First-principles data

formula	space group	functional	remark	result
MnFe3	I4/mmm	r2SCAN meta-GGA	-	C11 289 GPa; C12 37.5 GPa; C13 120 GPa; C33 174 GPa; C44 126 GPa; C66 24.0 GPa
Dy2Zn(SO4)2(TeO3)2	P-1	r2SCAN meta-GGA	-	C24 0.1 GPa; C25 -9.1 GPa; C26 -2.0 GPa; C34 8.4 GPa; C35 -0.9 GPa; C36 11.6 GPa
RhSiTe3	R-3	r²SCAN+rVV10	-	C15 -6.0 GPa
Ca4(CN2)N2	Pnma	r2SCAN meta-GGA	-	C11 160 GPa; C12 35.7 GPa; C13 57.7 GPa; C22 148 GPa; C23 43.2 GPa; C33 84.7 GPa
NaICl4	C2/c	r²SCAN+rVV10	elastically unstable	C46 -1.8 GPa
BaV(PO4)2	C2/m	r²SCAN+U	-	C44 48.8 GPa; C55 42.0 GPa; C66 52.2 GPa; C15 -19.7 GPa; C25 -14.0 GPa; C35 -8.8 GPa
La5Sn2Te2	Cmce	r²SCAN+rVV10	-	C44 27.0 GPa; C55 26.8 GPa; C66 11.6 GPa
Y2Cu3GaAl4	P-4m2	r2SCAN meta-GGA	-	C11 177 GPa; C12 40.3 GPa; C13 75.4 GPa; C33 140 GPa; C44 48.1 GPa; C66 52.5 GPa